Calculated properties

DFT-HSE06 run on elemental silicon-I, Au_Si–In_Si complex, charge 0, spin 1, about C3v symmetry, nucleus: Au with 3 Si at 2.40 to 2.41 Å and 1 In at 2.75 Å, part of the defect and with the most spin (remark: transition-metal guests' couplings missed their lab check; the ground state is unsure; the orbital term is left out, and may be large) finished: principal component of the ¹⁹⁷Au HFC tensor with the smallest absolute value = -34.1 MHz, intermediate-magnitude principal value of the ¹⁹⁷Au hyperfine tensor = -34.1 MHz, A(¹⁹⁷Au) principal value (largest in magnitude) = -65.8 MHz, ¹⁹⁷Au isotropic hyperfine constant, core-polarization contribution = -2.54 MHz